Ba2SrMgO (space group P4/mmm), neutral O vacancy, 30-atom cell, from the pure elements by r2SCAN → formation energy 5.99 eV
CsAgPSe3 (space group P21/c), neutral lithium interstitial, relative to the pure elements, supercell of 24 atoms by PET-MAD-S 1.6 (machine-learned potential) → formation energy -0.96 eV
Y8Si3Te3Se (space group R-3m), neutral hydrogen interstitial, relative to the pure elements, supercell of 30 atoms by rev-vdW-DF2 (remark: doubtful: it includes the strain energy of another functional's geometry) → formation energy -0.63 eV
Ti5Al2CN2 (space group R-3m), neutral titanium vacancy (next to 3 N), relative to the pure elements, supercell of 40 atoms by r2SCAN → formation energy 3.41 eV
Al6PAs5 (space group Cm), neutral aluminum vacancy (site 3 of 4), relative to the pure elements, supercell of 36 atoms by PBEsol → formation energy 4.34 eV
Y2Ni4CuP3 (yttrium nickel copper phosphide) (space group P-4m2), neutral antisite copper on the nickel sublattice (site 3 of 3), relative to the pure elements, supercell of 40 atoms by PBEsol → formation energy 0.76 eV
Ca-Mg-La-Ag compound CaMg2LaAg4 (space group R-3m), neutral antisite magnesium on the lanthanum sublattice, relative to the pure elements, supercell of 32 atoms by HSE06 (remark: doubtful: it includes the strain energy of another functional's geometry) → formation energy 0.59 eV
MnRh2TeO8 (space group P2/m), neutral rhodium vacancy, relative to the pure elements, supercell of 24 atoms by PBEsol (remark: doubtful: the run may have ended in a false, metastable or unconverged electronic or spin state) → formation energy 2.99 eV
Nb-W-Zn compound Nb14WZn (space group P4/mmm), neutral niobium vacancy (site 1 of 5), relative to the pure elements, supercell of 32 atoms by PET-MAD-S 1.6 (machine-learned potential) → formation energy 2.36 eV
cobalt phosphoselenide (space group P213), neutral selenium vacancy, relative to the pure elements, supercell of 48 atoms by PET-OMat-S (machine-learned potential) → formation energy 2.90 eV
Ca2HgI4 (calcium mercury iodide) (space group R-3m), neutral mercury vacancy, relative to the pure elements, supercell of 28 atoms by HSE06 (remark: doubtful: it includes the strain energy of another functional's geometry) → formation energy -0.18 eV
ScHf2NiCu2Al3 (space group Amm2), neutral scandium vacancy, relative to the pure elements, supercell of 36 atoms by MACE-MPA-0 (machine-learned potential) → formation energy 3.16 eV
Sn3GeSSe7 (space group P3m1), neutral tin vacancy (site 1 of 3), relative to the pure elements, supercell of 48 atoms by SCAN+rVV10 (remark: doubtful: it includes the strain energy of another functional's geometry) → formation energy 2.43 eV
Ag-Cu-Al compound Ag5Cu6Al (space group Cm), neutral silver vacancy (next to 5 Ag, 2 Al and 5 Cu), relative to the pure elements, supercell of 36 atoms by PBEsol → formation energy 0.97 eV
Mg2HgZn5S8 (magnesium mercury zinc sulfide) (space group P3m1), neutral sulfur vacancy (site 2 of 8), relative to the pure elements, supercell of 64 atoms by vdW-DF (remark: doubtful: it includes the strain energy of another functional's geometry) → formation energy 2.08 eV
BeAl2Te4 (beryllium aluminum telluride) (space group I-4), neutral beryllium vacancy, relative to the pure elements, supercell of 35 atoms by PBEsol → formation energy 1.72 eV
In2Ga2Se3Te (space group Pm), neutral selenium vacancy (site 2 of 6), relative to the pure elements, supercell of 32 atoms by LDA (remark: doubtful: it includes the strain energy of another functional's geometry) → formation energy 2.41 eV
Mo-Ru-Al compound Mo2RuAl5 (space group P4/mmm), neutral antisite aluminum on the molybdenum sublattice (next to 12 Al), relative to the pure elements, supercell of 32 atoms by PBEsol → formation energy 0.81 eV
Nb-Ni-Al compound Nb2NiAl3 (space group P63/mmc), neutral aluminum vacancy, relative to the pure elements, supercell of 36 atoms by HSE06 (remark: doubtful: it includes the strain energy of another functional's geometry) → formation energy 3.57 eV
Co-Cu compound Co3Cu2 (space group Cm), neutral cobalt vacancy (site 5 of 6), supercell of 30 atoms, under copper-rich conditions by BEEF-vdW (remark: doubtful: it includes the strain energy of another functional's geometry) → formation energy 1.27 eV
Ni6In2N (nickel indium nitride) (space group P4/mmm), neutral nickel vacancy (12-fold site), relative to the pure elements, supercell of 36 atoms by MS-B86bl (remark: doubtful: it includes the strain energy of another functional's geometry) → formation energy 0.70 eV
K3AuSe2 (potassium gold selenide) (space group R-3c), neutral potassium vacancy, relative to the pure elements, supercell of 24 atoms by LDA (remark: doubtful: it includes the strain energy of another functional's geometry) → formation energy 3.35 eV
Sr-Mg-Zn compound SrMg8Zn4 (space group C2/m), neutral magnesium vacancy (12-fold site), relative to the pure elements, supercell of 26 atoms by MS-PBEl (remark: doubtful: it includes the strain energy of another functional's geometry) → formation energy 1.03 eV
Ta2WAlC2 (space group P3m1), neutral Al vacancy (next to 6 Al, 3 Ta and 3 W), 48-atom cell, from the pure elements by HSE06 (remark: doubtful: it includes the strain energy of another functional's geometry) → formation energy 1.95 eV
HfNi4Au (space group F-43m), neutral Au-on-Ni antisite, 24-atom cell, from the pure elements by N12 → formation energy 0.74 eV
V2AgO6 (vanadium silver oxide) (space group P-1), neutral antisite vanadium on the silver sublattice, relative to the pure elements, supercell of 36 atoms by PBEsol → formation energy -6.82 eV
MgCd4Hg3S8 (magnesium cadmium mercury sulfide) (space group P3m1), neutral antisite mercury on the cadmium sublattice (site 4 of 4), relative to the pure elements, supercell of 48 atoms by GAM (remark: doubtful: it includes the strain energy of another functional's geometry) → formation energy 1.25 eV
Ga3Al5P2As6 (space group R3m), neutral hydrogen interstitial, relative to the pure elements, supercell of 48 atoms by r²SCAN+D3(BJ)-ATM → formation energy 1.80 eV
Cu-Zn-Sn compound Cu4Zn8Sn (space group C2/m), neutral antisite copper on the zinc sublattice (10-fold site), relative to the pure elements, supercell of 26 atoms by r2SCAN → formation energy -0.02 eV
Ti-Rh-Pd-Cu compound TiRhPdCu (space group Pmmm), neutral antisite palladium on the titanium sublattice, relative to the pure elements, supercell of 32 atoms by r2SCAN → formation energy 2.32 eV
BaSn5Te6 (barium tin telluride) (space group C2/m), neutral tellurium vacancy (site 1 of 2), relative to the pure elements, supercell of 36 atoms by PBEsol (remark: doubtful) → formation energy 1.91 eV
Ga7P6Sb (space group R3m), neutral phosphorus vacancy (site 4 of 6), relative to the pure elements, supercell of 42 atoms by LDA (remark: doubtful: it includes the strain energy of another functional's geometry) → formation energy 3.63 eV